Calculated properties

Ni6Ga4AlIn (I4/mmm, #139) was studied in r²SCAN, where its ΔE_f equals -0.35 eV/atom.

La2C (P4/mmm) was studied in WC, where its ΔE_f equals 0.07 eV/atom.

Within r²SCAN, TiNb3V2Bi2 (I4mm, #107) is found to have a ΔE_f of 0.11 eV/atom.

Within optB86b-vdW, RuGe2Al6 (P-62m, #189) is found to have a ΔE_f of -0.20 eV/atom.

Within AM05, In4Al3As2Bi5 (R3m, #160) (remark: doubtful: it includes the strain energy of another functional's geometry) is found to have a ΔE_f of 0.04 eV/atom.

Ta5Zn (P-62m, #189) was studied in HSE06, where its ΔE_f equals 0.23 eV/atom.

ZrRh2Cu (P4/mmm, #123) was studied in vdW-DF3-opt1, where its ΔE_f equals -0.64 eV/atom.

V5MoSi2 (P-4m2, #115) was studied in optB86b-vdW (remark: doubtful: it includes the strain energy of another functional's geometry), where its ΔE_f equals -0.47 eV/atom.

Within r2SCAN+SOC, Be3ZnSe3Te (Pm, #6) is found to have a ΔE_f of -0.72 eV/atom.

Within HSE06, CdSbP (C2) is found to have a ΔE_f of -0.07 eV/atom.

Within r²SCAN, In6PBi4Sb (P3m1) is found to have a ΔE_f of -0.09 eV/atom.

Within r²SCAN, Heusler MnRh2Si is found to have a ΔE_f of -0.75 eV/atom.

CaTlO6Br (P312, #149) was studied in PBEsol+D3(BJ) (remark: doubtful: it includes the strain energy of another functional's geometry), where its ΔE_f equals -0.81 eV/atom.

Within r²SCAN, ZrNbCr4 (F-43m, #216) is found to have a ΔE_f of 0.15 eV/atom.

PbZn3S3Te (P3m1, #156) was studied in PBEsol, where its ΔE_f equals -0.51 eV/atom.

Sn4SSe2Te (Pmm2) was studied in PBEsol, where its ΔE_f equals -0.39 eV/atom.

Within MACE-MPA-0 (machine-learned potential), Ti4S7O (P1, #1) (remark: doubtful) is found to have a ΔE_f of -1.37 eV/atom.

Within SOGGA, Pt2AuCu5 (I4/mmm, #139) is found to have a ΔE_f of -0.09 eV/atom.

Sr2PdPtSn6 (Amm2) was studied in LAK (remark: doubtful: it includes the strain energy of another functional's geometry), where its ΔE_f equals -0.46 eV/atom.

ScAt3 (Cmcm, #63) was studied in rVV10, where its ΔE_f equals -1.12 eV/atom.

Zn5S2Te3 (I-4m2) was studied in WC, where its ΔE_f equals -0.48 eV/atom.

Within SevenNet-0 (machine-learned potential), LuCuOS (Cmme, #67) is found to have a ΔE_f of -2.03 eV/atom.

SrMgO2 (P4/nmm) was studied in r2SCAN-L, where its ΔE_f equals -2.81 eV/atom.

Co3PdN (Pm-3m) was studied in PET-OMat-S (machine-learned potential), where its ΔE_f equals -0.03 eV/atom.

Within HSE06, Al2Ga4PAs5 (Pmm2, #25) is found to have a ΔE_f of -0.52 eV/atom.

Within r²SCAN, Mg6ZnGa (I4/mmm) is found to have a ΔE_f of -0.04 eV/atom.

CdScAsSe (R3m, #160) was studied in mBEEF, where its ΔE_f equals -0.90 eV/atom.

Within RPA@PBEsol, FePt2In (P4/mmm, #123) (remark: not the ground state; doubtful: it includes the strain energy of another functional's geometry) is found to have a ΔE_f of -0.38 eV/atom.

Pb2CdSnSe4 (R3m, #160) was studied in PBEsol, where its ΔE_f equals -0.49 eV/atom.

Within HSE06, GaB4P5 (R3m, #160) is found to have a ΔE_f of -0.31 eV/atom.

Within rVV10, HfTiS4 (C2/c, #15) is found to have a ΔE_f of -1.56 eV/atom.

Within PBEsol, Hf3Si3N8 (R-3m) is found to have a ΔE_f of -1.15 eV/atom.